compound & space group & method & result \\
\hline
Cs$_2$Fe$_2$P$_3$O$_8$F$_7$ & #41 & r2SCAN+U & electrons per atom (filled shells, Cs 5p) 6.0; band centre from the valence band top (filled shells, Cs 5p) -5.90 eV; electrons per atom (filled shells, Fe 3d) 5.5; band centre from the valence band top (filled shells, Fe 3d) -5.64 eV; electrons per atom (filled shells, P 3p) 1.0; band centre from the valence band top (filled shells, P 3p) -5.33 eV \\
LiLa2PtO6 & P21/c & r2SCAN & electrons per atom (filled shells, O 2p) 4.8; band centre from the Fermi level (filled shells, O 2p) -2.62 eV \\
TiPdAs & #62 & r2SCAN & electrons per atom (filled shells, Ti 3d) 2.9; band centre from the Fermi level (filled shells, Ti 3d) -2.18 eV; electrons per atom (filled shells, Pd 4d) 9.2; band centre from the Fermi level (filled shells, Pd 4d) -4.13 eV; electrons per atom (filled shells, As 4s) 1.5; band centre from the Fermi level (filled shells, As 4s) -12.74 eV \\
Pb3UO6 & Pnma & r2SCAN & electrons per atom (filled shells, U 5f) 2.5; band centre from the valence band top (filled shells, U 5f) -2.13 eV; electrons per atom (filled shells, O 2p) 4.7; band centre from the valence band top (filled shells, O 2p) -2.48 eV \\